Simulation summary

- clean Si(001)-2×1, band of the rock of SiH2 bonded to C and Si (mixed with the motion of the slab's own bonds; one mode per cell) at the reacting site after the step SiH3CH3(g) → SiH2CH3* + H* (at the two atoms of one dimer (bare Si and bare Si)), 2.4 nm² cell: rev-vdW-DF2 (remark: not checked against measurements; the product may have lower forms) infrared intensity per cell for polarization perpendicular to the surface 0.6 km/mol
- SiO2(101) (α-cristobalite, 4.9 single silanols/nm²), band of the bend of OH bonded to Si (the higher in wavenumber of 2 such; one mode per cell) at the reacting site after the step O-HfCl3* + N2H4 → O-HfCl2(NHNH2)* + HCl (earlier: HfCl4 binds at O-H and loses Cl as HCl), cell area 1.6 nm²: rev-vdW-DF2 (remark: not checked against measurements; the product may have lower forms) infrared intensity per cell for polarization perpendicular to the surface 0.0 km/mol
- a-Al2O3 terminated by OH at an areal density of 7.2 nm⁻², band of the O-H stretch of OH bonded to two Al (the 2nd highest in wavenumber of 3 such; one mode per cell), cell area 1.1 nm²: r2SCAN+rVV10 (remark: not checked against measurements; one small patch, and a learned potential made the glass) infrared intensity per cell for polarization perpendicular to the surface 37 km/mol
- Ge(110) covered with hydrogen except at the reacting site, band of the Ge-H stretch of GeH bonded to three Ge (one mode per cell) at the reacting site before the step SiH2Cl2(g) → SiHCl2* + H* (at two bonded surface atoms (bare Ge and bare Ge)), cell area 1.4 nm²: PBEsol (remark: not checked against measurements) infrared intensity per cell for polarization perpendicular to the surface 15 km/mol
- hydroxylated m-HfO2(-111) with 2.3 terminal and 2.3 bridging OH groups per nm², band of the skeletal bend at Mo bonded to five C and O (mixed with the skeletal bend at C bonded to Mo and O; skeletal bend at O bonded to C and Hf; the 2nd highest in wavenumber of 3 such; 2 modes per cell) at the reacting site after the step Mo(CO)6 → Mo(CO)5* + CO, cell area 1.3 nm²: rev-vdW-DF2 (remark: not checked against measurements; the product may have lower forms) infrared intensity per cell for polarization perpendicular to the surface 9.5 km/mol
- β-Si3N4(0001) with 6.0 NH2 and 6.0 NH per nm², band of the scissor of NH2 bonded to Mo (one mode per cell) at the reacting site after the step N-MoCl4* + NH3 → N-MoCl3(NH2)* + HCl (earlier: MoCl5 binds at N-H and loses Cl as HCl; one surface proton had also moved), 1.5 nm² cell: rev-vdW-DF2 (remark: not checked against measurements; the product may have lower forms) infrared intensity per cell for polarization perpendicular to the surface 18 km/mol
- AlN(10-10) surface with each top-layer Al capped by one NH2 and each top-layer N by one H, band of the antisymmetric C-H stretch of CH3 bonded to Si (6 modes per cell) at the reacting site after the step N-H* + SiMe3(NMe2) → N-SiMe3* + HNMe2, cell area 0.9 nm²: PBEsol (remark: not checked against measurements; the product may have lower forms; rough, from few k-points) in-plane IR intensity per cell (x + y) 99 km/mol
- fluorinated anatase TiO2(001), with 4.7 terminal F per nm², band of the Ti-F stretch of F bonded to Ti (6 modes per cell), cell area 1.3 nm²: r2SCAN+rVV10 (remark: not checked against measurements; the real surface's full reconstruction is left out) infrared intensity per cell for polarization perpendicular to the surface 210 km/mol
- H-terminated diamond(111) (one H per surface C atom), band of the skeletal bend at Mo bonded to C, Cl and two O (mixed with the Mo-Cl stretch of Cl bonded to Mo; one mode per cell) at the reacting site after the step C-H* + MoO2Cl2 → C-MoO2Cl* + HCl, cell area 0.9 nm²: PBEsol (remark: not checked against measurements; the product may have lower forms; less sure, as it couples to atoms that were held) infrared intensity per cell for polarization perpendicular to the surface 3.2 km/mol